First-principles data

When an O atom (bonded to 1 In, 2 Ga and 1 Zn at 1.93 to 2.35 Å) in In-Ga-Zn oxide (amorphous, 2:2:1 metal atomic ratio) (defect-free, quenched sample 1) is calculated with r2SCAN (remark: such values missed their lab check; a learned potential made the glass), the quadrupole coupling C_Q of ¹⁷O is 4.58 MHz and the field-gradient asymmetry η is 0.57.
We ran r2SCAN on an O atom (bonded to 1 In and 2 Ga at 1.88 to 2.15 Å) in amorphous In-Ga-Zn oxide (In:Ga:Zn = 2:1:1) (defect-free, quenched sample 5) (remark: such values missed their lab check; a learned potential made the glass) and found that its quadrupole coupling C_Q of ¹⁷O is 4.40 MHz and its field-gradient asymmetry η is 0.51.
We ran HSE06 on r2SCAN geometries on an O atom (bonded to 4 In at 2.10 to 2.21 Å) (the higher in coupling of 2 such) in amorphous In2O3 (defect-free, quenched sample 4) (remark: such values missed their lab check; a learned potential made the glass) and found that its quadrupole coupling C_Q of ¹⁷O is -1.35 MHz.
We ran LAK on r2SCAN geometries on an O atom (bonded to 1 In, 1 Ga and 1 Zn at 1.84 to 2.06 Å) in amorphous InGaZnO₄ with a low mass density of 5.53 g cm⁻³ (defect-free, quenched sample 5) (remark: such values missed their lab check; a learned potential made the glass) and found that its quadrupole coupling C_Q of ¹⁷O is 4.65 MHz.
When an O atom (bonded to 1 Ga and 3 Zn; 2.82 Å from the defect) at an O vacancy (charge 0; the missing O was bonded to 1 Ga and 2 Zn; nearest metals Zn at 1.4 Å, Ga at 1.5 Å, Zn at 2.2 Å, Ga at 3.2 Å and Ga at 3.5 Å) in a-Ga-Zn-O (cation ratio Ga:Zn = 1:2) is calculated with LAK on r2SCAN geometries (remark: such values missed their lab check; a learned potential made the glass), the quadrupole coupling C_Q of ¹⁷O is -2.07 MHz.
When an O atom (neighbours In at 2.09 Å (which has 5 O), In at 2.13 Å (4 O), Zn at 2.17 Å (4 O), In at 2.39 Å (5 O); 1.39 Å from the defect) at an O vacancy (charge +2; the missing O was bonded to 4 In; nearest metals In at 2.1 Å, In at 2.4 Å, In at 2.6 Å, In at 2.6 Å and Zn at 3.4 Å) in In-Ga-Zn oxide (amorphous, 10:1:1 metal atomic ratio) is calculated with LAK on r2SCAN geometries (remark: such values missed their lab check; a learned potential made the glass), the quadrupole coupling C_Q of ¹⁷O is 2.18 MHz and the field-gradient asymmetry η is 0.55.
When an O atom (neighbours Ga at 1.87 Å (which has 4 O), Ga at 1.96 Å (4 O), In at 2.18 Å (5 O); 2.03 Å from the defect) at an O vacancy holding one H (charge +1; as H on metal; the missing O was bonded to 1 In, 2 Ga and 1 Zn; nearest metals Ga at 2.0 Å, Ga at 2.2 Å, Zn at 2.2 Å, In at 2.6 Å and Ga at 2.9 Å) in amorphous In-Ga-Zn oxide (In:Ga:Zn = 2:3:1) is calculated with HSE06 on r2SCAN geometries (remark: such values missed their lab check; a learned potential made the glass; includes a lasting rearrangement of the glass), the quadrupole coupling C_Q of ¹⁷O is 6.02 MHz and the field-gradient asymmetry η is 0.24.
When an O atom (bonded to 1 Ga and 2 Zn; 3.23 Å from the defect) at an O vacancy holding one H (charge +1; as H on metal; the missing O was bonded to 2 Ga and 2 Zn; nearest metals Ga at 1.9 Å, Zn at 2.1 Å, Zn at 2.5 Å, Ga at 3.0 Å and Zn at 3.1 Å) in In-Ga-Zn oxide (amorphous, 1:3:6 metal atomic ratio) is calculated with LAK on r2SCAN geometries (remark: such values missed their lab check; a learned potential made the glass), the quadrupole coupling C_Q of ¹⁷O is 4.61 MHz.